compound & case & method & remark & result \\
\hline
O vacancy with added N near the interface of orthorhombic Hf0.5Zr0.5O2(100) on amorphous SiO2 & 0.3 Å from interface 1, on the orthorhombic Hf0.5Zr0.5O2 side & r2SCAN meta-GGA & one site in one model; includes a wider rearrangement of the stack; not checked against measurements & binding energy (positive if bound) relative to a free N atom (charge +2 before and after) 1.76 eV; binding energy (positive if bound) relative to a free N atom (charge +1 before and after) 4.19 eV; binding energy (positive if bound) relative to a free N atom (Fermi level at the VBM of orthorhombic Hf0.5Zr0.5O2) 3.31 eV \\
V_O–N complex near the a-Al2O3/a-InGaZn4O7 interface & 0.2 Å into the a-InGaZn4O7 from interface 2 & HISS & one site in one model; a lower structure may be missing; includes a wider rearrangement of the stack; not checked against measurements & binding energy (positive if bound) relative to a free N atom (Fermi level at the VBM of amorphous InGaZn4O7) 5.30 eV; binding energy (positive if bound) relative to a free N atom (Fermi level at mid-gap of amorphous InGaZn4O7) 3.60 eV \\
V_O–N complex near the a-Al2O3/a-In3GaZn2O8 interface & 0.4 Å into the a-In3GaZn2O8 from interface 1 & r2SCAN meta-GGA & one site in one model; not checked against measurements & binding energy (positive if bound) relative to a free N atom (charge +1 before and after) 3.03 eV; binding energy (positive if bound) relative to a free N atom (charge 0 before and after) 3.93 eV \\
V_O–N complex near the a-Al2O3/a-InGaZnO4 interface & 2.0 Å into the a-Al2O3 from interface 1 & HSE06 hybrid DFT & one site in one model; a lower structure may be missing; includes a wider rearrangement of the stack; not checked against measurements & binding energy (positive if bound) relative to a free N atom (charge +2 before and after) 2.77 eV; binding energy (positive if bound) relative to a free N atom (Fermi level at the VBM of amorphous InGaZnO4) 4.27 eV; binding energy (positive if bound) relative to a free N atom (Fermi level at mid-gap of amorphous InGaZnO4) 2.96 eV; binding energy (positive if bound) relative to a free N atom (Fermi level at the CBM of amorphous InGaZnO4) 5.27 eV \\
V_O–N complex near the a-HfO2/a-In2O3 interface & 5.4 Å into the a-HfO2 from interface 1 & r2SCAN meta-GGA & one site in one model; a nearby site is lower; a lower state of another sort isn't counted; a lower structure may be missing; includes a wider rearrangement of the stack; not checked against measurements & binding energy (positive if bound) relative to a free N atom (charge +2 before and after) 2.76 eV \\
V_O–N complex near the a-SiO2/a-InGaZnO4 interface & 0.7 Å into the a-InGaZnO4 from interface 2 & r2SCAN meta-GGA & one site in one model; not checked against measurements & binding energy (positive if bound) relative to a free N atom (charge +1 before and after) 5.16 eV; binding energy (positive if bound) relative to a free N atom (charge 0 before and after) 5.00 eV \\
V_O–N complex near the a-HfO2/a-InGa3Zn2O8 interface & 6.3 Å into the a-InGa3Zn2O8 from interface 1 & HISS & one site in one model; a nearby site is lower; a lower state of another sort isn't counted; a lower structure may be missing; not checked against measurements & binding energy (positive if bound) relative to a free N atom (Fermi level at the VBM of amorphous InGa3Zn2O8) 1.01 eV; binding energy (positive if bound) relative to a free N atom (Fermi level at mid-gap of amorphous InGa3Zn2O8) 2.91 eV \\
V_O–N complex near the a-Al2O3/a-InGa3Zn2O8 interface & 2.6 Å into the a-InGa3Zn2O8 from interface 1 & r2SCAN meta-GGA & one site in one model; includes a wider rearrangement of the stack; a lower structure may be missing; not checked against measurements & binding energy (positive if bound) relative to a free N atom (charge +2 before and after) 1.72 eV; binding energy (positive if bound) relative to a free N atom (Fermi level at the VBM of amorphous InGa3Zn2O8) 2.25 eV; binding energy (positive if bound) relative to a free N atom (Fermi level at mid-gap of amorphous InGa3Zn2O8) 3.10 eV; binding energy (positive if bound) relative to a free N atom (Fermi level at the CBM of amorphous InGa3Zn2O8) 4.56 eV \\